DFT results

compound & case & method & remark & result \\
\hline
CaO/GaAs heterojunction & - & r²SCAN with hybrid band edges & a learned potential made the glass; this method failed its lab check & conduction-band offset ΔE$_{c}$ (barrier for electrons) 1.295 eV; valence-band offset ΔE$_{v}$ (barrier for holes) 2.241 eV \\
NbAu2 on AlGaN2(000-1) & - & r²SCAN with HSE06 band edges & this method failed its lab check & φ$_{Bn}$ 2.12 eV; φ$_{Bp}$ 2.06 eV \\
cubic CoSi(100)/orthorhombic BaTiO$_{3}$(100) & - & r²SCAN+rVV10 with HSE06 band edges & this method failed a lab check: a barrier's change between two metals on one substrate & φ$_{Bn}$ 0.29 eV; φ$_{Bp}$ 3.23 eV \\
tetragonal MoO$_{2}$(101)/rhombohedral ZrCl$_{2}$(0001) & - & r²SCAN+rVV10 with HSE06 band edges & this method failed a lab check: a barrier's change between two metals on one substrate & φ$_{Bn}$ 0.57 eV; φ$_{Bp}$ 0.80 eV \\
cubic SrPd$_{2}$(111)/monoclinic Nb$_{2}$O$_{5}$(100) & - & r²SCAN+rVV10 with HSE06 band edges & this method failed a lab check: a barrier's change between two metals on one substrate & φ$_{Bn}$ 0.24 eV; φ$_{Bp}$ 3.87 eV \\
AlB2-type ThNi$_{2}$(10$\bar{1}$1)/rhombohedral Ga$_{2}$O$_{3}$(01$\bar{1}$2) & - & r²SCAN+rVV10 with HSE06 band edges & this method failed a lab check: a barrier's change between two metals on one substrate & φ$_{Bn}$ 0.35 eV; φ$_{Bp}$ 4.28 eV \\
CoSi$_{2}$(001)/Si$_{0.5}$Ge$_{0.5}$(001) interface with As substituted for Ge or Si & 1.62×10¹⁴ per cm² & hybrid DFT (HSE06) & a nearly equal site gives another shift; an idealized interface; the same calculation in r2SCAN failed its lab check & electron barrier height 0.29 eV; Φ$_{Bp}$ 0.64 eV \\
TaMoN contact on Cd$_{2}$SeTe(110) & - & r²SCAN with HSE06 band edges & this method failed its lab check & φ$_{Bn}$ -0.02 eV; φ$_{Bp}$ 1.12 eV \\
monolayer WSe2 on 1T-TaS2 & - & r²SCAN+rVV10 with HSE06 band edges & this method failed a lab check: a barrier's change between two contacts, against spectra & φ$_{Bn}$ 1.518 eV; φ$_{Bp}$ 0.232 eV \\
Cr(110)/rutile-structured ZnF$_{2}$(110) & - & r²SCAN+rVV10 with HSE06 band edges & - & φ$_{Bn}$ 1.41 eV \\
ErZn$_{12}$ contact on 6H-SiC(0001) & - & r²SCAN with HSE06 band edges & this method failed its lab check; 4f levels left out & φ$_{Bn}$ 1.21 eV; φ$_{Bp}$ 1.70 eV \\
tetragonal Sr$_{2}$Nb$_{5}$O$_{9}$(001)/β-SiB$_{3}$(010) & - & r²SCAN+rVV10 with HSE06 band edges & this method failed a lab check: a barrier's change between two metals on one substrate & φ$_{Bn}$ 0.93 eV; φ$_{Bp}$ 1.26 eV \\